Calculated properties

* SnSiO4 in Cmmm, +2.4% biaxial strain in the (001) plane: rigid-ion Morse (force field) minimum optical phonon frequency ω_min at the Γ point (imaginary modes negative) -199.4 1/cm
* WMoS2Se2 in P3m1: GFN1-xTB (tight binding) volume per atom 18.3 A^3/atom
* AlAs2Ga2Sb in I-4m2, no. 119: PET-OMAD-S (machine-learned potential) shear modulus (VRH average) 33.20 GPa, modulus of elasticity (Hill average) 83.66 GPa, C11 108.2 GPa, C12 23.88 GPa, C13 43.46 GPa, C33 84.82 GPa
* Sn2CGe in Cm: PET-OMat-S (machine-learned potential) bulk modulus K 66 GPa
* Ca2LaLiO12Ti4 in I4/mmm, no. 139, at p = 4 GPa: PET-OMat-S (machine-learned potential) volume per atom 11.5 A^3/atom
* LaFe2Ge2 in I4/mmm, on the lattice of LaFe2Si2: DFT-PBE ρλ product along [001] 8.590 10⁻¹⁶ Ω m²
* Al4NiPt3 in R3, no. 146, -1% [1-100] uniaxial strain: DFT-PBEsol (remark: doubtful) density of states within about 0.2 eV of the Fermi energy 0.189 states/eV per atom
* α-nickel(II) sulfide in P6_3/mmc, no. 194, +3.6% biaxial (0001) strain at constant perpendicular cell length: MACE-MPA-0 (machine-learned potential) minimum optical phonon frequency ω_min at the Γ point (imaginary modes negative) 31.28 1/cm
* HfZr3O8 in Pmmm: DFT-PBEsol (remark: doubtful: it includes the strain energy of another functional's geometry) energy relative to the Immm ordering 0.120 meV atom⁻¹
* CrNaSe2 in R-3m, no. 166: DFT-PBEsol (remark: without LO-TO splitting) ω_max(Γ) 265 1/cm
* TaGe2Sb in R3m: MACE-MPA-0 (machine-learned potential) (remark: doubtful: it relaxed to a cell whose proportions differ from the given one's by over 8%) volume per atom 21.3 A^3/atom
* Fe2NaO3 in P-3m1, no. 164, -0.75% [1-100] uniaxial strain: DFT-PBE (remark: not the ground state) largest local magnetic moment (spin contribution) 3.635 Bohr magnetons, E_strain 0.320 meV atom⁻¹, tension-positive uniaxial stress -1.311 GPa